[MACE-MPA-0 (machine-learned potential)] aluminium antimonate (AlSbO4) (P21): lowest optical-branch frequency at the BZ center (negative for an imaginary mode) = -42.55 cm⁻¹
[DFT-r2SCAN] rubidium indium selenide (RbInSe) (Cmcm), -1% uniaxial strain along [010] (remark: doubtful: differences from other cells or methods may come from unequal k-meshes, smearings or other settings): lowest optical-branch frequency at the BZ center (negative for an imaginary mode) = 42.77 cm⁻¹
[DFT-HSE06] yttrium orthoniobate (YNbO4) (F-43m): lowest optical-branch frequency at the BZ center (negative for an imaginary mode) = 54.92 cm⁻¹
[DFT-HSE06] titanium tantalum carbide (TiTa2C3) (Immm): lowest optical-branch frequency at the BZ center (negative for an imaginary mode) = 143.2 cm⁻¹
[PET-OMAD-S (machine-learned potential)] InGa3N3As (P3m1): lowest optical-branch frequency at the BZ center (negative for an imaginary mode) = 57.29 cm⁻¹
[DFT-r2SCAN] Rb2CaZnF6 (Fm-3m), on the lattice of Rb2CaCdF6: lowest optical-branch frequency at the BZ center (negative for an imaginary mode) = 64.61 cm⁻¹, mean electronic dielectric constant ε_∞ = 2.140, direction-averaged n(0) = 1.463, refractive index difference n_e − n_o = 0.000
[DFT-r2SCAN] Sr4GeS5 (I4/mmm): lowest optical-branch frequency at the BZ center (negative for an imaginary mode) = -199.3 cm⁻¹, mean electronic dielectric constant ε_∞ = 6.583, direction-averaged n(0) = 2.566
[DFT-PBEsol] Zr-Ir-Co compound Zr2IrCo3 (R-3m): lowest optical-branch frequency at the BZ center (negative for an imaginary mode) = 61.73 cm⁻¹